Simulation summary

## (101) surface of α-cristobalite SiO<sub>2</sub> with 4.9 Q³ silanols/nm², band of the O-H stretch of weakly hydrogen-bonded OH bonded to Si (the lower in wavenumber of 2 such; one mode per cell) at the reacting site before the step O-H* + HfCp(NMe2)3 → O-Hf(NMe2)3* + CpH, computational cell 1.6 nm² in area
PBEsol results
mean internuclear distance r of the bonds taking part in the stretch: 0.984 Å